DFT results

r2SCAN predicts that Cr at the Si position in orthorhombic TiSi [Pnma, orthorhombic] (element-rich limits at μi = μi(pure element) or where a vacancy formation energy reaches zero, other compounds neglected) (remark: not checked against measurements) has a solution energy (Ti-rich, Cr from bulk Cr) of 1.12 eV and a solution energy (Si-rich, Cr from bulk Cr) of 2.73 eV.